- HfNbC2 (R-3m), neutral C vacancy defect (Vac(C)): r2SCAN net moment change per monovacancy (ΔM_vac) 0.00 μB